DFT results

- PbCdSe2 in Pmmn: r2SCAN+rVV10 incompressibility 27 GPa
- Ag2CO3 in P2_1/m, uniaxial [001] strain of +2%: G0W0+BSE lowest direct exciton binding energy 0.583 eV, 589 nm refractive index with excitonic contributions included 1.978
- Cd8S5Se2Te in P3m1: PET-OMat-S (machine-learned potential) isotropic shear modulus μ (Hill approximation) 14.91 GPa, E_VRH 40.50 GPa, c11 69.43 GPa, c12 38.95 GPa, c13 32.81 GPa, c33 80.67 GPa
- Sr3Al2Cd4 in C2/m, keeping the Sr3Al2Sn4 lattice: DFT (PBEsol) incompressibility 33 GPa
- Ti5TaSb2 in P-4m2, +1% uniaxial strain along [001]: DFT (r2SCAN) (remark: doubtful: the average over energy may be far from the value at the Fermi level itself, and can even change the other way) N(E) within ~0.2 eV of E_F 1.484 states/eV per atom
- InNbF8 in Amm2: r2SCAN+D3(BJ) optical transition energy (median) 10.23 eV
- C6H8Al2O4 in P-1: rVV10 lowest optical phonon frequency at Γ (imaginary shown as negative) 109.0 1/cm
- Pb4Mg2Se5Te in P-3m1: DFT (r2SCAN) c13 38.56 GPa, c33 87.27 GPa, c44 38.86 GPa, Poisson's ratio from the Hill-averaged bulk and shear moduli 0.270, longitudinal wave velocity of the polycrystalline aggregate 3.607 km/s, polycrystalline transverse sound velocity 2.026 km/s